r2SCAN run on TaNbSe3 in P21/m, No. 11 finished: average DOS within approximately ±0.2 eV of the Fermi level = 0.390 states/eV per atom